Simulation summary

* H-Si(110) surface, reaction SnCl2(g) + H* → SnHCl2* (insertion in a surface bond) at a surface Si atom, slab area 1.25 nm² per cell: HSE06-D3(BJ)//r2SCAN+rVV10 with a CCSD(T) cluster correction (remark: not checked against measurements) reactant adsorption energy (negative if bound) -0.63 eV, reaction energy ΔE (separated reactants → product) -0.49 eV
* Cl-covered α-cristobalite SiO2(101), 4.9 Cl per nm², etch step (*O)3SiCl + H2O(g) → (*O)3Si(OH) + HCl(g) (H2O replacing Cl), 1.63 nm^2 surface supercell: HSE06-D3(BJ)//r2SCAN+rVV10 (remark: not checked against measurements) adsorption energy before reaction (negative if bound) -0.21 eV, net reaction energy including product desorption, relative to the separated reactants -0.11 eV, reaction energy from the separated reactants to the adsorbed products, before desorption -0.38 eV, desorption energy of the product molecule 0.27 eV
* dimerized Ge(100)-(2×1) with one terminal Ge-Cl bond per dimer atom, etch step (*Ge)2(*GeCl)GeCl + HF(g) → (*Ge)2(*GeCl)GeF + HCl(g) (HF replacing Cl), supercell cross-section 1.28 nm²: HSE06-D3(BJ)//r2SCAN+rVV10 with a ωB97M-V cluster correction (remark: not checked against measurements) reactant adsorption energy (negative if bound) -0.26 eV, energy of the separated products relative to the separated reactants 0.40 eV, reaction energy from separated reactants to adsorbed products 0.25 eV, desorption energy E_des of the volatile product 0.15 eV
* monoclinic HfO2(-111) with hydroxyl coverages of 2.3 OH/nm² (terminal) and 2.3 OH/nm² (bridging), reaction O-H* + Hf(MeCp)2Me(OMe) → O-Hf(MeCp)2Me* + MeOH (first ligand exchange), periodic surface cell, 1.31 nm²: ωB97M-V//r2SCAN+rVV10 (remark: not checked against measurements) adsorption energy before reaction (negative if bound) -1.68 eV, overall reaction energy, from separated reactants to separated products -1.16 eV, reaction energy from separated reactants to adsorbed products, before desorption -1.40 eV, desorption energy E_des (gaseous product) 0.24 eV
* otherwise hydrogen-terminated 4H-SiC(0001) surface with steps one bilayer high, reaction C2H4(g) → C2H4* (addition to dangling bonds; one C atom bonds to the bare site) at a bare C atom at a step's edge, next to an H-covered C atom, in-plane cell area 2.62 nm²: r2SCAN+rVV10 (remark: not checked against measurements) adsorption energy before reaction (negative if bound) -0.25 eV, reaction energy from separated reactants to product -0.53 eV
* adsorbate-free Ge(001)-(2×1), reaction Si2H6(g) → Si2H5* + H* (dissociative adsorption; Si2H5 goes to the Ge atom and H to the Si atom) at the two atoms of one dimer (bare Ge and bare Si), periodic surface cell, 2.56 nm²: rev-vdW-DF2//r2SCAN+rVV10 (remark: not checked against measurements) adsorption energy before reaction (negative if bound) -0.49 eV, reaction energy from separated reactants to product -1.76 eV